Computed values

Compound; Symmetry; Case; Functional; Remark; Result
SiF2(ads) on PtSi(011) (b < a < c setting) with outermost Si layer; -; -; rev-vdW-DF2; this method missed its lab check on binding energies; "free energy of adsorption with harmonic vibrational contributions at 200 °C and 10 Pa -0.60 eV; free energy of adsorption with harmonic vibrational contributions at 300 °C and 10 Pa -0.34 eV; free energy of adsorption with harmonic vibrational contributions at 400 °C and 10 Pa -0.09 eV"
monoclinic gallium sesquioxide; -; O–O defect pair (O_i–O_i), charge -1, spin 1/2, about Ci symmetry, nucleus: Ga with 6 O at 1.92 to 2.08 Å, 4.4 Å from the atom with the most spin, mean of 2 alike; r2SCAN on HSE06 geometries; this charge is never the stable one; "⁶⁹Ga quadrupolar coupling constant CQ 10.5 MHz; Voronoi atomic spin population ρ 0.002 electrons"
the aqueous cleavage of the Ga-O bond of Ga(OH)2(H2O)-OSi(OH)3 (a cluster model of a silicate of Ga) by HF2⁻; -; 3 further explicit waters, etchant at 1 mol/L, a path on which the metal first binds the new group; ωB97M-V/SMD//B3LYP-D4; "this method missed its lab check; the metal has fewer neighbors than in many solids, so may react far more easily than its film; the metal may hold too few waters; ωB97M-V's barriers on metals are below measured ones; forms with a further bridge, which can be much lower, were left out"; "in vacuo electronic energy contribution to the free energy of activation at 25 °C 43.5 kJ mol⁻¹; implicit-solvent correction to the activation free energy at 25 °C 4.6 kJ mol⁻¹; ZPE contribution to ΔG‡ at 25 °C -12.5 kJ mol⁻¹; finite-temperature enthalpy correction to the Gibbs free energy barrier (without ZPVE) at 25 °C -2.0 kJ mol⁻¹; entropic barrier −TΔS‡ at 25 °C 2.8 kJ mol⁻¹"
Hf2CuSb3; P-4m2; r2SCAN structure; r2SCAN with spin–orbit coupling + Boltzmann transport with a constant mean free path; not checked against measurements; "three-axis-averaged transverse orbital Δρ/ρ(0) at Bℓ = 100 T nm (ℓ the mean free path) 1.3 %; three-axis-averaged transverse orbital Δρ/ρ(0) at Bℓ = 1000 T nm (ℓ the mean free path) 48 %; longitudinal orbital magnetoresistance Δρ/ρ at Bℓ = 100 T nm, averaged over three axes 0.32 %; longitudinal orbital magnetoresistance Δρ/ρ at Bℓ = 1000 T nm, averaged over three axes 5.0 %"